First-principles data

Formula  Space group  Case  Theory  Remark  Result
Ag  Fm-3m  Al_Ag  r2SCAN meta-GGA  -  Bader charge on Al 0.99 e; μ(Al) 0 μ_B; nearest Al–Ag separation 2.87 Å
TiN(001)/amorphous Al2O3/TiN(001) with an excess of 5.2 O atoms nm⁻²  -  Al atom (bonded to 3 O at 1.75 to 1.86 Å and 1 N at 1.83 Å; bonded to the added N; 2.9 Å into the amorphous Al2O3 from the electrode's outer plane) at N on O's site (1.9 Å into the amorphous Al2O3 from the electrode's outer plane) in a stack  r2SCAN meta-GGA  one small model of the interface; the stack has a lower, rebuilt form  aluminum net charge from Bader partitioning of the ground-state density 2.56 e; core-hole-induced increase in on-site electron occupation for bands within about 1 eV of E_F 0.00
clean AlN(10-10) surface  -  surface Al atom (bonded to H and 3 N; 0.1 Å below the adsorbate-free surface's top heavy atom) beside intact adsorbed SiH3(NMe2), surface concentration Γ = 1.08 nm⁻²  r2SCAN on r2SCAN+rVV10 geometries  at best metastable, as a reacted form is lower  atoms-in-molecules (AIM) charge on Al in the ground state 2.36 e; Bader charge on Al in the core-hole state, including the charge of the hole 2.58 e
AlSb  F-43m  -  r2SCAN meta-GGA  -  q_Bader(Al), 4-fold Sb-coordinated site 1.74 e; q_Bader(Sb), 4-fold Al-coordinated site -1.74 e